{"compound": "NbAgCo3Ni", "space_group": "R3m", "system": "under biaxial strain of +1.5% in the (0001) plane", "method": "r2SCAN meta-GGA", "total magnetic moment per atom [μB/atom]": 0.71}
{"compound": "Ba5Se4Te", "space_group": "Immm", "method": "PET-OMat-S+D3(BJ) (machine-learned potential)", "remark": "without LO-TO splitting", "maximum zone-center phonon frequency (no LO-TO splitting) [cm-1]": 148}
{"compound": "TiIrCoAl", "space_group": "F-43m", "method": "r2SCAN meta-GGA", "remark": "without LO-TO splitting", "maximum zone-center phonon frequency (no LO-TO splitting) [cm-1]": 329}
{"compound": "CsKPdO2", "space_group": "C2/m", "method": "M08-HX", "calculated band gap Eg [eV]": 6.13}
{"compound": "GePb2Si2C4Sn", "space_group": "P1", "system": "-1% uniaxial strain along [001]", "method": "PET-MAD-S 1.6 (machine-learned potential)", "volume per atom [Å3/atom]": 16.2}
{"compound": "K2H2Se", "space_group": "C2/c", "method": "DD-RSH-CAM", "calculated band gap Eg [eV]": 5.72}
{"compound": "PdAuSn4", "space_group": "P4/mmm", "method": "MACE-MPA-0 (machine-learned potential)", "heat of formation [eV/atom]": -0.27}
{"compound": "ordered Sr0.5Ca0.5O", "space_group": "I4_1/amd", "method": "SOGGA11", "harmonic mean of the directional hole effective masses [m₀]": 0.947, "GH [GPa]": 52.67, "E_VRH [GPa]": 128.0, "elastic modulus C11 [GPa]": 134.1, "elastic modulus C12 [GPa]": 42.13}
{"compound": "SrBaAgBi", "space_group": "F-43m", "system": "in the SrCaAgBi lattice", "method": "r2SCAN meta-GGA", "remark": "doubtful: the gap is so narrow that the bands may be crossed or inverted", "calculated band gap Eg [eV]": 0.08}
{"compound": "Zr4ZnGa", "space_group": "I422", "method": "DFT (PBEsol)", "density of states N(E) averaged over approximately EF ± 0.2 eV [states/eV per atom]": 0.824, "Drude plasma energy ħω_p averaged over directions [eV]": 3.010, "ab-plane unscreened plasma frequency [eV]": 2.459, "Drude plasma frequency for light polarized along c [eV]": 3.884, "directionally averaged resistivity–mean free path product [10⁻¹⁶ Ω m²]": 18.79, "product of resistivity and electron mean free path in the ab plane [10⁻¹⁶ Ω m²]": 26.55}
{"compound": "AgCu2AsTe4", "space_group": "I-42m", "system": "under biaxial strain of -1.6% in the (001) plane", "method": "PET-OMAD-S (machine-learned potential)", "lowest Γ-point phonon frequency excluding acoustic modes (imaginary reported as negative) [cm-1]": 30.62}
{"compound": "CdAl2GeN4", "space_group": "I-42m", "method": "r2SCANh", "calculated band gap Eg [eV]": 3.31}
{"compound": "ZrTiZn10", "space_group": "C2/m", "method": "HISS", "density of states N(E) averaged over approximately EF ± 0.4 eV [states/eV per atom]": 0.328, "GH [GPa]": 54.30, "E_VRH [GPa]": 136.7, "highest zone-center phonon frequency of the computed cell [cm-1]": 260.9, "Voigt-Reuss-Hill Poisson ratio ν_VRH": 0.259, "isotropic aggregate VP [km s⁻¹]": 4.842}
{"compound": "HfZrVN3", "space_group": "P3m1", "system": "in the HfZrTiN3 lattice", "method": "SCAN", "density of states N(E) averaged over approximately EF ± 0.2 eV [states/eV per atom]": 0.509}
{"compound": "Mg2BN2Br", "space_group": "C2/c", "system": "under 8 GPa pressure", "method": "HSE06 hybrid DFT", "calculated band gap Eg [eV]": 4.87}
{"compound": "SnPtS4", "space_group": "P-3m1", "system": "uniaxial [1-100] strain of +1.5%", "method": "HSE06+D3(BJ)", "calculated band gap Eg [eV]": 1.48}
{"compound": "barium zirconium sulfide", "space_group": "C2/m", "method": "HSE06 hybrid DFT", "electron effective mass m* [m₀]": 0.35}
{"compound": "Cu4Ta3NbO12", "space_group": "C2", "method": "DFT (PBEsol)", "B0 [GPa]": 52}
{"compound": "Li2MgZnH6", "space_group": "R3", "system": "under 3 GPa pressure", "method": "r2SCANh", "calculated minimum vertical band gap [eV]": 4.088}
{"compound": "BAl3P3As", "space_group": "Pmm2", "method": "PET-OMAD-S (machine-learned potential)", "heat of formation [eV/atom]": -0.31}
{"compound": "Ca4ZnCdAs4", "space_group": "Cm", "method": "r2SCAN meta-GGA", "static dielectric constant κ": 17.0}
{"compound": "Ca4PBiBrCl", "space_group": "P2/m", "method": "DFT (PBEsol)", "remark": "doubtful", "mean electronic dielectric constant ε∞": 7.029, "isotropically averaged refractive index n(λ → ∞)": 2.651}
{"compound": "CdMgSSe", "space_group": "Pm", "method": "r2SCAN+D3(BJ)", "harmonic mean of the directional hole effective masses [m₀]": 0.515, "highest zone-center phonon frequency of the computed cell [cm-1]": 341.2}
{"compound": "La5LiS8", "space_group": "I-4", "method": "mBEEF", "heat of formation [eV/atom]": -2.31}
{"compound": "Ga3Al2As4Sb", "space_group": "R3m", "method": "r2SCAN meta-GGA", "ρ [g cm⁻³]": 4.741, "⟨dNN⟩ [angstrom]": 2.471, "lattice parameter a [angstrom]": 4.078, "lattice parameter c [angstrom]": 49.94, "average nearest-neighbor distance at the 4-coordinate As site [angstrom]": 2.477}
{"compound": "Hg2SSe", "space_group": "I-42d", "method": "PET-OMat-S (machine-learned potential)", "elastic modulus C44 [GPa]": 23.74, "Voigt-Reuss-Hill Poisson ratio ν_VRH": 0.343, "isotropic aggregate VP [km s⁻¹]": 2.971, "speed of sound (shear waves, polycrystal) [km s⁻¹]": 1.453, "θD^el [K]": 158.5}
{"compound": "K2RuO2Cl4", "space_group": "I4/mmm", "method": "DFT (PBEsol)", "mean electronic dielectric constant ε∞": 3.248, "isotropically averaged refractive index n(λ → ∞)": 1.802}
{"compound": "Cu3Nb2O8", "space_group": "P-1", "method": "vdW-DF-cx", "remark": "not the ground state", "total magnetic moment per atom [μB/atom]": 0.00}
{"compound": "Ti6In2O", "space_group": "P-3m1", "method": "HSE06 hybrid DFT", "volume per atom [Å3/atom]": 16.0}
{"compound": "silver aluminum selenide", "space_group": "P3m1", "system": "in the AgAlS2 lattice", "method": "r2SCAN meta-GGA", "⟨dNN⟩ [angstrom]": 2.429, "d_avg (Se site to first-shell neighbours) [angstrom]": 2.506}
{"compound": "Hg3Sb2Br2", "space_group": "P-1", "method": "rVV10", "volume per atom [Å3/atom]": 35.4}
{"compound": "magnesium metasilicate", "space_group": "P2_1/m", "method": "rVV10", "heat of formation [eV/atom]": -2.93, "experimental value": "MgSiO3 (enstatite (α1), Pbca): formation enthalpy -1550 kJ/mol (298 K)"}